Computed values

CCSD(T) with measured sublimation enthalpies predicts that the reaction RuOF4(g) + 2 HCHO(g) → Ru(s) + CO2(g) + CO(g) + 4 HF(g) has a 298 K reaction enthalpy of -6.89 eV.
ωB97M(2) with measured sublimation enthalpies gives the reaction 2/3 Al(CH3)3(g) + MoI4(g) → Mo(s) + 2/3 AlI3(g) + 2 CH3I(g) (remark: the same calculation in ωB97M-V missed its lab check) a 298 K reaction enthalpy of -1.33 eV.